Simulation summary

O vacancy near the interface of monoclinic ZrO2(001) on amorphous SiO2, 0.5 Å into the monoclinic ZrO2 from interface 2, at a site bonded to 1 Si + 2 Zr by HSE06 hybrid DFT (remark: one site in one model; a metastable level; this method missed its lab check; includes rebonding) => E_opt(0→+1) above the valence-band top of monoclinic ZrO2 1.59 eV, Franck-Condon relaxation energy in charge state +1 after the vertical transition from 0 1.82 eV, mass-weighted displacement ΔQ between charge states +1 and 0 8.9 amu^½ Å